1. cubic PbTe (space group #225), mode I cleavage on (110): r2SCAN (remark: this method missed its lab check; leaves out plastic flow and lattice trapping) Griffith mode-I fracture toughness (lowest over the crack front's directions) 0.188 MPa m^0.5, Griffith mode-I fracture toughness (highest over the crack front's directions) 0.21 MPa m^0.5